Computed values

| formula | space group | functional | result |
|---|---|---|---|
| AgCeCl6Cs | P-31c, trigonal | r2SCAN+rVV10 | n(Cs 5p) per atom summed over filled states 6.0; DOS-weighted average of E − E_VBM over occupied Cs 5p states -6.86 eV; n(Ag 4d) per atom summed over filled states 9.9; DOS-weighted average of E − E_VBM over occupied Ag 4d states -1.63 eV; n(Ce 5d) per atom summed over filled states 1.9; n(Ce 4f) per atom summed over filled states 1.0 |
| YRh2In | P4/mmm | r2SCAN | real relative permittivity (n² − k²) at 633 nm -3.7; optical dielectric constant (imaginary part, 633 nm) 15 |